1. ZrCl4 adsorbed on bare rutile GeO2(110), coverage 0.93 per nm², intact: r2SCAN+rVV10 (remark: not checked against measurements; depends on the slab's thickness) ΔE_ads (negative means binding) -2.38 eV
2. hafnon (hafnium silicate), lanthanum–fluorine complex (La_Hf–F_O), net charge 0 e: r2SCAN meta-GGA O Bader charge averaged over 2 atoms located 3.4 Å from the center of the defect -1.50 e, O Bader charge averaged over 3 atoms located 3.5 Å from the center of the defect -1.49 e
3. reaction H₂* + Cl* → HCl* + H* on Co/Si-terminated CoSi(100) precovered with 8.5 Cl per nm², supercell area of 1.17 nm²: optB88-vdW//rev-vdW-DF2 (remark: the same calculation in rev-vdW-DF2 missed its lab check on clean surfaces' barriers; the surface itself rearranges; the barrier may be too high, as the path starts above the reactants' lowest state) Ea of the reverse step, with the products adsorbed apart as the reference 1.22 eV
4. pristine Al(111) surface, reaction F* + H* → HF (ligand's removal by adsorbed hydrogen; following HF → F* + H*), 1.10 nm² supercell: r2SCAN+rVV10 R(H-F) in the transition-state geometry, new bond 1.14 Å, TS bond length of the shorter of the two H–Al bonds that are cleaved 2.27 Å, transition-state interatomic distance of the H–Al bond broken in the reaction, larger of two values 2.27 Å, transition-state interatomic distance of the F–Al bond broken in the reaction 1.92 Å, lower bound on the size of the imaginary frequency along the reaction coordinate at the TS 897 1/cm
5. reaction Al(dmap)(CH3)* → Al(dmap)* + CH3* on Al/Ni-terminated NiAl(110) precovered with 3.2 Al(CH3) per nm², 0.94 nm² cell, dmap: 1-dimethylamino-2-propoxide: RPBE//rev-vdW-DF2 (remark: this method puts whole depositions too far uphill) reaction energy for separately adsorbed reactants and products 0.52 eV
6. hydroxylated hexagonal La2O3(0001), with 10.0 OH per nm², reaction O-H* + O-Zr(NMe2)3* → (O)2Zr(NMe2)2* + HNMe2 (later ligand exchange; following O-H* + Zr(NMe2)4 → O-Zr(NMe2)3* + HNMe2; the grafted Zr is bonded to one O and two OH of the surface), 1.20 nm² cell: HSE06-D3(BJ)//r2SCAN+rVV10 (remark: r2SCAN+rVV10 missed its lab check on barriers) forward activation energy 0.24 eV, barrier for the back reaction of the adsorbed products 0.69 eV, overall barrier height, largest energy difference between any state and a later, higher one, counting desorption 0.66 eV
7. gaseous TaCl2(OMe), name: dichloro(methoxo)tantalum: binary-encounter-Bethe (BEB) theory on G0W0 levels//ωB97X-D3(BJ) (remark: not checked against measurements; spin-contaminated) maximum of the total ionization cross section σ_ion(E) for electron collisions 17.1 Å², electron ionization (EI) cross-section peak energy 70 eV
8. zinc-blende ZnTe, bismuth atom occupying a zinc lattice site, most favourable atomic arrangement for each defect charge: HSE06 hybrid DFT (remark: not checked against measurements) diagonal component of the isotropic elastic dipole tensor, P11 = P22 = P33 (charge state +1, EF at VBM, positive for lattice expansion) 9.4 eV
9. reaction Cu(P(CH3)3)(Cp)* → Cu(cyclo[CCHCHCHCH])(P(CH3)3)* + H* on Al-terminated θ-CuAl2(001) precovered with 21.9 Cu per nm², supercell area of 1.83 nm²: r2SCAN+rVV10//rev-vdW-DF2 (remark: the same calculation in rev-vdW-DF2 missed its lab check on clean surfaces' barriers; an adsorbate's ring lies on the surface, and has nearly left its metal; it may split as it lands; the layer has a lower arrangement that the search missed; the surface itself rearranges; the layer is metastable) barrier height from the adsorbed reactant to the transition state 1.22 eV
10. H_i near the interface between amorphous SiO₂ and β-Ga₂O₃(2̄01), 5.2 Å into the β-Ga2O3 from interface 1, bonded to 1 O at charge +1, bonded to 1 Ga at charge -1, Fermi level at the VBM of β-Ga2O3, against H2 molecules: HSE06 hybrid DFT (remark: one site in one model; not checked against measurements) ΔEf, charge state -1 4.90 eV
11. diamond cubic silicon, cobalt–gallium complex (Coᵢ–Ga_Si), charge 0, spin 1, about C3v symmetry, nucleus: Si with 4 Si at 2.35 to 2.36 Å, 4.49 Å from the atom with the most spin, mean of 6 alike: r2SCAN on HSE06 geometries (remark: the isotropic part lacks core polarization) ²⁹Si a_iso -5.65 MHz, A_dip(²⁹Si) (A∥ = A_iso + 2A_dip) -0.70 MHz
12. Cl-terminated Ge(100)-(2×1), one Cl per dimer atom, etch step (*Ge)2(*GeCl)GeCl + Br(g) → (*Ge)2GeBrCl + *GeCl• (Br• breaking the Ge-Ge dimer bond), 1.28 nm² supercell: r2SCAN+rVV10 (remark: this method missed its lab check on barriers; no saddle was found; semilocal DFT tends to lower or remove radicals' barriers; the barrier from the intact adsorbed state is unknown) ETS − EIS 0.00 eV